First-principles data

## YCuSi [P4/nmm]
MS1 results
density of states N(E) averaged over approximately EF ± 0.4 eV: 0.347 states/eV per atom

## V7Ru5 [Cmmm]
r2SCAN meta-GGA results
density of states N(E) averaged over approximately EF ± 0.4 eV: 1.049 states/eV per atom

## Ti2CrCN2 [I4mm]
r2SCAN meta-GGA results
remark: not the ground state
density of states N(E) averaged over approximately EF ± 0.4 eV: 0.240 states/eV per atom
spin polarization ratio near the Fermi energy: -26.26 %
highest spin moment of any atom: 2.389 μ_B

## Ca4Al3Si [Pmm2], As_Si defect, substitution level 1/4
BEEF-vdW results
density of states N(E) averaged over approximately EF ± 0.4 eV: 0.578 states/eV per atom

## La7Bi2SbN2 [I4/mmm], V_La× defect (site 1 of 3), supercell size: 24 atoms
DFT (PBEsol) results
density of states N(E) averaged over approximately EF ± 0.4 eV: 0.758 states/eV per atom

## Mg4Al7Ge [C2], pair in the middle configuration
r2SCAN meta-GGA results
density of states N(E) averaged over approximately EF ± 0.4 eV: 0.404 states/eV per atom

## MgZrRhGa [F-43m]
WC results
density of states N(E) averaged over approximately EF ± 0.4 eV: 0.443 states/eV per atom

## HfZr3C2 [P-3m1], Ta_Hf defect, x_Ta = 25%
vdW-DF-cx results
density of states N(E) averaged over approximately EF ± 0.4 eV: 0.813 states/eV per atom

## HfFeCo4 [F-43m], Ni_Co defect, substitution level 1/16
HSE06 hybrid DFT results
remark: doubtful: the cells may be in different spin or electronic states, so their differences needn't come from the stated change
density of states N(E) averaged over approximately EF ± 0.4 eV: 0.386 states/eV per atom
spin polarization ratio near the Fermi energy: -11.10 %
cell spin magnetic moment: 36.81 μ_B

## ZnNiGaO4 [Imma], Cd_Zn defect, substitution level 1/4
EV93 results
density of states N(E) averaged over approximately EF ± 0.4 eV: 0.221 states/eV per atom
spin polarization ratio near the Fermi energy: 94.21 %
cell spin magnetic moment: 3.996 μ_B
highest spin moment of any atom: 0.806 μ_B

## Hf2PdSi2 [C2/m], As substituting for Si (next to 5 Hf, 3 Pd and 1 Si), 1 in 12
r2SCAN meta-GGA results
density of states N(E) averaged over approximately EF ± 0.4 eV: 0.395 states/eV per atom

## La3Ir3Ga2 [P21/m], V_La× defect (8-fold site), supercell size: 32 atoms
SOGGA results
density of states N(E) averaged over approximately EF ± 0.4 eV: 0.639 states/eV per atom